Computed values

HSE06+D3(BJ) run on Ga8TeSe4S3 (space group P3m1), neutral missing selenium atom (v_Se) (site 2 of 4), 48-site supercell, all Δμ = 0 relative to the elemental phases (remark: doubtful: it includes the strain energy of another functional's geometry) finished: formation energy = 3.4 eV
r2SCAN+rVV10 run on ordered GaSe0.75S0.25 (space group C2/m), two-dimensional crystal, 2 layers thick finished: directionally averaged hole effective mass (harmonic mean) = 3.010 m₀
LDA run on strontium iridium oxide (Sr4IrO6) (space group R-3c), bromine incorporated on the oxygen sublattice (Br_O), 1-in-24 replacement finished: net spin magnetization integrated over the cell = 3 μB, highest spin moment of any atom = 0.546 μB
TASK run on rock-salt yttrium nitride, platinum incorporated on the yttrium sublattice (Pt_Y), 1-in-16 replacement (remark: doubtful) finished: net spin magnetization integrated over the cell = 0.478 μB, highest spin moment of any atom = 0.284 μB
r2SCAN run on Y-Rh compound Y7Rh3 (space group P6_3mc) finished: density of states within about 0.4 eV of the Fermi energy = 1.021 states/eV per atom
rVV10 run on Hf2TaSSe5 (space group Cm) finished: bulk elastic modulus = 39 GPa
HSE06 run on hafnium platinum indium antimonide (Hf2Pt2InSb) (space group I-42d), (110) surface plane, t_film = 4.5 Å finished: computed band gap Eg = 0.3 eV
r2SCAN+D3(BJ) run on iodine (I) (space group P2/c), neutral iodine self-interstitial (I_i), 32 atoms per supercell (remark: doubtful) finished: net spin magnetization integrated over the cell = 1 μB
r2SCAN run on strontium platinum arsenide (SrPtAs) (space group P-6m2), (11-20) surface plane, t_film = 8.5 Å finished: mean nearest-neighbour (NN) spacing = 2.654 angstrom, slab thickness between the outermost nuclei = 6.785 angstrom, shortest interatomic distance = 2.388 angstrom
rev-vdW-DF2 run on iridium zinc germanide (IrZn2Ge) (space group P6_3/mmc), (0001) surface plane, t_film = 16.4 Å (remark: doubtful: it includes the strain energy of another functional's geometry) finished: surface energy = 1.3 J/m^2
r2SCAN+D3(BJ) run on AsS2 (space group C2), two-dimensional crystal, 3 layers thick finished: electron affinity χ = 3.7 eV
LDA run on Co3SiGe3 (space group Cm) (remark: doubtful: it includes the strain energy of another functional's geometry) finished: enthalpy of formation = -0.2 eV/atom
MS1 run on titanium aluminum nitride (Ti5Al2N3) (space group R-3m) finished: density of states within about 0.4 eV of the Fermi energy = 0.427 states/eV per atom
HSE06 run on chalcopyrite cadmium tin arsenide (space group I-42d), gallium incorporated on the cadmium sublattice (Ga_Cd), 1-in-8 replacement (remark: doubtful) finished: energy of substitution = 0.5 eV
r2SCAN+SOC run on RuPd5GeSi2(110) (space group Amm2), t_film = 5.2 Å finished: work function φ = 4.5 eV
r2SCAN run on GaAl5PAs5 (space group Pmm2), neutral As vacancy (site 3 of 5), 24-atom cell, from the pure elements finished: formation energy = 4.3 eV
PBEsol run on K2NiF4-type dicalcium silicate, selenium incorporated on the oxygen sublattice (Se_O) (next to 2 Si), 1-in-20 replacement finished: computed widest band gap in the vicinity of the Fermi level = 3.838 eV, computed HOMO-LUMO energy gap ΔEHL = 3.838 eV
WC run on Sc-Co-Au compound Sc4Co2Au (space group R-3m) finished: density of states within about 0.2 eV of the Fermi energy = 0.567 states/eV per atom
r2SCAN-L run on potassium vanadium chloride (KVCl6) (space group F-43m), neutral missing potassium atom (Va_K), 32 atoms per supercell (remark: doubtful) finished: net spin magnetization integrated over the cell = 1 μB
HSE06 run on rubidium copper tantalum sulfide (Rb2CuTaS4) (space group Fddd) finished: computed widest band gap in the vicinity of the Fermi level = 3.409 eV, computed HOMO-LUMO energy gap ΔEHL = 3.409 eV
r2SCAN+rVV10 run on LiCa2TcH6 (space group Fm-3m), neutral O interstitial, 40-atom cell, from the pure elements finished: formation energy = -3.5 eV
PET-OMAD-S (machine-learned potential) run on Ir-Sn compound Ir3Sn4 (space group R-3m), (10-11) surface plane, t_film = 10.7 Å finished: surface energy = 1.0 J/m^2
LDA run on Ru4Ni3 (space group C2/m), (001) surface, 15.2 Å film finished: work function φ = 4.7 eV
AM05 run on strontium magnesium hydride (SrMg2H6) (space group P-31m), gold incorporated on the magnesium sublattice (Au_Mg), 1-in-6 replacement finished: net spin magnetization integrated over the cell = 1 μB, highest spin moment of any atom = 0.219 μB